Calculated properties

cubic ordered Mg0.5Zn0.5Ag (Fm-3m, no. 225) by r2SCAN+SOC + Boltzmann transport (remark: the same calculation in r2SCAN missed its lab check) -> ρph(295 K) 4.81 μΩ·cm, ρph(373 K) 6.13 μΩ·cm, ρph(673 K) 11.2 μΩ·cm
substitutional N on the O site in amorphous In-Ga-O (In:Ga = 1:2), at an O site originally bonded to Ga at 1.79 Å, Ga at 1.83 Å by r²SCAN (remark: a learned potential made the glass; not checked against measurements, and a related check on crystals missed; a single hole may be bound too weakly; one site in one model) -> (+/0) donor level below the conduction band 0.87 eV, (0/-) acceptor level below the conduction band 0.69 eV, (+/0) donor level above the valence band 1.12 eV, (0/-) acceptor level above the valence band 1.29 eV
CoAl (Pm-3m), free-standing 0.73 nm thick (111) film, 9 atomic layers, both faces Al-terminated, 300 K, current along [1-21] by r2SCAN on rescaled PBEsol geometries (remark: not checked against measurements) -> ballistic conductance normalised to width 6.92 G₀/nm, ballistic conductance normalised to cross-sectional area 0.731 ×10¹⁵ S/m², conductance per unit cross section relative to bulk in the ballistic limit 1.89, σ/σ_bulk in the constant relaxation time approximation with τ = τ_bulk 1.50
Nb(CH3O) on the Si-terminated (10-12) surface of NbSi2 by rev-vdW-DF2 -> shortest Nb-Si distance (adsorbate Nb, surface Si) 2.57 Å, nearest-neighbour distance from adsorbate Nb to surface Nb 3.23 Å, C–H bond length in the adsorbate 1.10 Å, Nb–O bond length in the adsorbate 1.88 Å, C–O bond length in the adsorbate 1.41 Å
HfCl4 on Si(111) terminated by one OH group per surface Si atom, coverage 0.87 × 10¹⁴ cm⁻², molecular state by r2SCAN+rVV10 (remark: an idealized termination) -> shortest adsorbate–surface Hf–O distance 2.20 Å, minimum H-bond length, surface O-H···Cl (H···acceptor distance) 2.13 Å, largest adsorption-induced change in Hf-Cl bond length 0.186 Å
a free-standing (001) film of 3 cation layers cut from polar orthorhombic (Pca21) Hf0.5Zr0.5O2, polar axis c, Hf and Zr in alternate planes, bare by PBEsol on r2SCAN+rVV10 geometries (remark: not checked against measurements; includes the effect of the field from its faces' net charge; it may have no barrier to the lower form; only metastable) -> slab energy in excess of the bulk crystal divided by the total area of both surfaces 2.178 J/m^2, energy with respect to the bulk monoclinic (P21/c) phase 1253.9 meV per cation
gaseous Zr(OMe)4⁻, doublet, anion of: tetramethoxozirconium by ωB97X-D3(BJ) (remark: the ion is at best metastable) -> ZPE correction 4.441 eV
Rh (Fm-3m), interstitial B by PBEsol + defect scattering theory -> residual resistivity per atomic percent in the dilute limit 1.45 μΩ cm per at.%